According to r2SCAN+rVV10, Ba2OS (No. 59) has a B0 of 51 GPa. When IrN2 (P21/c) is measured, the bulk modulus is 428 GPa. According to r2SCAN meta-GGA, CoSb2-type iridium pernitride has a B0 of 367 GPa.